First-principles data

PET-OMAD-S (machine-learned potential) predicts that Ge15Si (P3m1) (-2.4% biaxial strain in the (0001) plane) has a strain energy Es of 12.96 meV/atom and a mean in-plane stress σ∥ (positive = tensile) of -3.906 GPa.
DFT (PBEsol) predicts that ordered Si₀.₅Sn₀.₅ (P6₃mc) (uniaxially strained by -1% along [11̄00]) has a strain energy Es of 0.884 meV/atom and a σ (uniaxial, tension positive) of -1.049 GPa.
PET-OMat-S (machine-learned potential) gives TaNbCo4 (F-43m) (-0.8% uniaxial strain along [001]) a strain energy Es of 0.656 meV/atom and a σ (uniaxial, tension positive) of -2.064 GPa.
PET-OMAD-S (machine-learned potential) gives Cu₂InAlTe₄ (I4̄) (uniaxially strained by -1.2% along [110]) a strain energy Es of 0.742 meV/atom and a σ (uniaxial, tension positive) of -0.695 GPa.
rigid-ion Morse (force field) predicts that hexagonal Gd2O3 (P-3m1) (+2% biaxial strain in the (0001) plane, other dimensions held) has a strain energy Es of 9.830 meV/atom and a mean in-plane stress σ∥ (positive = tensile) of 5.032 GPa.
PET-OMat-S (machine-learned potential) predicts that Ba₆In₅N (R3̄c) (under biaxial strain of -1.2% in the (112̄0) plane) has a strain energy Es of 1.476 meV/atom and a mean in-plane stress σ∥ (positive = tensile) of -0.550 GPa.
PBE+D3(BJ) gives In3GaSe3S (P3m1) (+1.2% biaxial strain in the (0001) plane) a strain energy Es of 1.795 meV/atom and a mean in-plane stress σ∥ (positive = tensile) of 0.981 GPa.
DFT-LDA gives ScIn₂GaO₆ (R3) (under biaxial strain of -3.6% in the (0001) plane) a strain energy Es of 35.11 meV/atom and a mean in-plane stress σ∥ (positive = tensile) of -13.93 GPa.
SevenNet-l3i5 (machine-learned potential) gives Li₂TaNbO₆ (R3) (+2% biaxial (0001) strain at constant perpendicular cell length) a strain energy Es of 6.361 meV/atom and a mean in-plane stress σ∥ (positive = tensile) of 4.356 GPa.
DFT (PBE) gives AgTlTe (Pnma) (+1.6% biaxial strain in the (001) plane, other dimensions held) a strain energy Es of 3.192 meV/atom and a mean in-plane stress σ∥ (positive = tensile) of 1.074 GPa.
PET-OMat-S (machine-learned potential) gives Li2FeO3 (Cmc21) (-2% biaxial strain in the (100) plane) (remark: doubtful) a strain energy Es of 3.148 meV/atom and a mean in-plane stress σ∥ (positive = tensile) of -1.890 GPa.
non-SCC DFTB (tight binding) gives α-cristobalite SiO₂ (under biaxial strain of -1.2% in the (001) plane) a strain energy Es of 0.879 meV/atom and a mean in-plane stress σ∥ (positive = tensile) of -0.866 GPa.
rigid-ion Morse (force field) predicts that ScAlO₃ perovskite (under biaxial strain of -1.2% in the (001) plane) has a strain energy Es of 3.898 meV/atom and a mean in-plane stress σ∥ (positive = tensile) of -5.599 GPa.
DFT (PBEsol) predicts that a free-standing 2D crystal of ZrSnS₄ (in-plane uniaxial ε = +0.75%, ⊥ shortest lattice translation) has a strain energy Es of 0.330 meV/atom and a 2D uniaxial stress σ (positive in tension) of 0.413 N/m.
CHGNet 0.3.0 (machine-learned potential) gives GeSi3C3Sn (P3m1) (+0.75% biaxial strain in the (10-10) plane) a strain energy Es of 1.117 meV/atom and a mean in-plane stress σ∥ (positive = tensile) of 1.553 GPa.
GFN1-xTB (tight binding) gives Ti2VCN2 (P-3m1) (+0.8% uniaxial strain along [0001]) a strain energy Es of 0.603 meV/atom and a σ (uniaxial, tension positive) of 2.374 GPa.
EDIP (force field) gives 14H-SiC (P3m1) (+1.5% biaxial strain in the (10-10) plane, other dimensions held) a strain energy Es of 8.052 meV/atom and a mean in-plane stress σ∥ (positive = tensile) of 8.148 GPa.
PBE+D3(BJ) gives Pt₃S₂Se₄ (P3̄m1) (uniaxially strained by +1.5% along [112̄0]) a strain energy Es of 1.916 meV/atom and a σ (uniaxial, tension positive) of 2.153 GPa.
DFT (PBEsol) gives w-AlN (uniaxially strained by -2.25% along [112̄0]) a strain energy Es of 5.601 meV/atom and a σ (uniaxial, tension positive) of -7.383 GPa.
DFT-LDA predicts that ordered Mg₀.₅Zn₀.₅Cl₂ (C2/m) (+1.6% biaxial (100) strain at constant perpendicular cell length) (remark: doubtful: it includes the strain energy of another functional's geometry) has a strain energy Es of 11.82 meV/atom.
PET-OMat-S (machine-learned potential) predicts that L12 ScAl3 (Pm-3m) (-0.75% biaxial strain in the (001) plane) has a strain energy Es of 1.179 meV/atom and a mean in-plane stress σ∥ (positive = tensile) of -1.477 GPa.
SevenNet-l3i5 (machine-learned potential) gives anti-Ruddlesden–Popper Ba₄As₂O (under biaxial strain of +1.6% in the (100) plane) a strain energy Es of 3.407 meV/atom and a mean in-plane stress σ∥ (positive = tensile) of 0.979 GPa.
PET-OMat-S (machine-learned potential) gives LiZrNbAg (Pmm2) (under biaxial strain of +1% in the (100) plane) a strain energy Es of 1.695 meV/atom and a mean in-plane stress σ∥ (positive = tensile) of 1.486 GPa.
SevenNet-l3i5 (machine-learned potential) predicts that NiAs-type NiTe (P63/mmc) (-1% biaxial strain in the (0001) plane) has a strain energy Es of 1.840 meV/atom and a mean in-plane stress σ∥ (positive = tensile) of -1.607 GPa.